Simulation summary

monoclinic AlGe3Ni4 in No. 8
functional: r²SCAN
permittivity at 633 nm (ε1): -0.82
permittivity at 633 nm (ε2): 18

hexagonal La10O3Si8 in No. 191
functional: r²SCAN
permittivity at 633 nm (ε1): 4.5
permittivity at 633 nm (ε2): 17

Pt8Zn2Si in C2/m
functional: r²SCAN
permittivity at 633 nm (ε1): -6.5
permittivity at 633 nm (ε2): 22

tetragonal HfRh5Zn2 in No. 139
functional: r²SCAN
permittivity at 633 nm (ε1): -3.0
permittivity at 633 nm (ε2): 33

cubic CdNi4Zr in No. 216
functional: r²SCAN
permittivity at 633 nm (ε1): -8.2
permittivity at 633 nm (ε2): 18

rhombohedral ordered Ga0.4Al0.6 in No. 166
functional: r²SCAN
permittivity at 633 nm (ε1): -62
permittivity at 633 nm (ε2): 23

monoclinic CTaZr in No. 12
functional: r²SCAN
permittivity at 633 nm (ε1): 6.2
permittivity at 633 nm (ε2): 18

tetragonal Ag3Ca2Ge4In in No. 115
functional: r²SCAN
permittivity at 633 nm (ε1): 1.5
permittivity at 633 nm (ε2): 17